{"compound": "amorphous Al59Sc41 oxide", "method": "r²SCAN+rVV10", "remark": "a learned potential made the glass", "density [g/cm³]": 3.475, "Young's modulus [GPa]": 149, "mean coordination of the cations": 5.16, "mean bond length [Å]": 1.954, "formation energy [eV/atom]": -3.46}
{"compound": "amorphous Si68Ca26P6 oxide", "method": "r²SCAN+rVV10", "remark": "a learned potential made the glass", "density [g/cm³]": 2.465, "Young's modulus [GPa]": 61.4, "mean coordination of the cations": 4.48, "mean bond length [Å]": 1.879, "formation energy [eV/atom]": -3.05}